A defect pair of a H interstitial and a C interstitial in c-silicon (charge 0, spin 1/2, about C1 symmetry, nucleus: Si with 4 Si at 2.36 to 2.43 Å, 5.69 Å from the atom with the most spin) was studied in HSE06 (remark: the isotropic part lacks core polarization), where its eigenvalue of A(²⁹Si) closest to zero equals -65.6 MHz, its ²⁹Si principal hyperfine coupling constant (intermediate in magnitude) equals -66.0 MHz and its largest-magnitude principal component of A(²⁹Si) equals -80.1 MHz.